CaNiAl<sub>4</sub>As<sub>2</sub> (space group R-3m) by r²SCAN -> net spin moment 0.0 Bohr magnetons per atom
KBiTi<sub>2</sub>O<sub>6</sub> (space group I4mm) by HSE -> calculated bandgap 4.0 eV; vs experiment: K0.5Bi0.5TiO3 (alloy, P4mm): optical gap 3.01 eV (ceramic, direct, UV-visible)
ZnAlAsSe (space group R3m), carriers: holes by HSE06 with spin-orbit coupling where it matters, at 300 K -> hole density-of-states effective mass (HSE06) 0.53 m0
Be7SiN6 (space group Pmm2), temperature: 300 by Boltzmann equation in the hybrid HSE06 -> HSE06-BTE ⟨κ<sub>l</sub>⟩ at room temperature 46.40 W/m-K, lattice contribution to the thermal conductivity at room temperature, minimized over direction (Boltzmann equation, HSE06 hybrid functional) 34.08 W/m-K, κ<sub>ph</sub> anisotropy ratio (max/min, 300 K, HSE06-BTE) 1.91, average phonon linewidth as a percentage of frequency at room temperature from a BTE calculation at the HSE06 level 0.64 %, relative coherence contribution to the lattice thermal conductivity at room temperature (BTE, HSE06) 1.06 %
LTT La<sub>2</sub>NiO<sub>4</sub> by Boltzmann equation in r2SCAN+U (remark: without scattering by spins) -> ratio of the largest to the smallest principal lattice thermal conductivity at room temperature in r2SCAN with a Hubbard U correction 1, lattice thermal conductivity along the least conductive direction at room temperature (r2SCAN+U) 2.76 W/m-K, directionally averaged κ<sub>L</sub> at room temperature (BTE, r2SCAN+U) 2.81 W/m-K
La<sub>3</sub>Bi<sub>2</sub>Te<sub>3</sub> (space group I4/mmm) by r2SCAN+rVV10 -> net spin moment 0.0 Bohr magnetons per atom
Ba<sub>2</sub>GaO<sub>2</sub>N (space group C2/c) by r2SCAN with the gap of HSE06, with independent particles -> optical constant k of the film at 193 nm 0.89, film n at 193 nm 2.41
cubic yttrium oxyfluoride (211) surface (space group F-43m) by r²SCAN -> surface formation energy 1.2 J/m^2
calcium peroxide (space group C2/c), gap: HSE06, wavelength: 589, thickness: 500 by r2SCAN with independent particles and HSE06's gap -> polarization-dependent absorption edge shift 0.22 eV, α(589 nm) 0.00 per μm, maximum theoretical power conversion efficiency (PCE) of a solar absorber layer 500 nm thick 0.0 %, ion-clamped dielectric constant within the independent-particle approximation (IPA) 3.05, Abbe number V<sub>d</sub> 54.3
monoclinic aluminum niobate by r²SCAN -> ε(0) 12; vs experiment: static permittivity 12 (ceramic, at microwave frequency)
Hf<sub>6</sub>O (space group R-3) by r²SCAN -> net spin moment 0.0 Bohr magnetons per atom
TlIn3Te5 (space group R32), temperature: 300 by Boltzmann equation in r2SCAN+rVV10 -> direction-averaged lattice thermal conductivity κ<sub>L</sub> at room temperature from dispersion-corrected r2SCAN 0.40 W/m-K, minimum over directions of the lattice thermal conductivity κ<sub>l</sub> at room temperature from r2SCAN Boltzmann transport 0.36 W/m-K, anisotropy factor κ<sub>lat</sub>(max)/κ<sub>lat</sub>(min) at room temperature from the BTE with the r2SCAN meta-GGA 1.38, average frequency-normalised phonon linewidth at room temperature (Boltzmann transport, r2SCAN) 2.25 %, fraction of the phonon thermal conductivity carried by interband tunneling at room temperature (r2SCAN BTE) 24.46 %
Ta<sub>2</sub>SiO<sub>6</sub> (100) surface (space group P4<sub>2</sub>/mnm) by r²SCAN -> surface formation energy 1.7 J/m^2
gadolinium cuprate (space group I4/mmm) by r2SCAN+U -> bulk modulus K 157 GPa
NaZn<sub>2</sub>AlTe<sub>4</sub> (space group I-42m) by r2SCAN+rVV10 -> E<sub>form</sub> -0.6 eV per atom
Cs<sub>2</sub>TlGaTe<sub>4</sub> (space group C2) by r²SCAN -> E<sub>form</sub> -0.8 eV per atom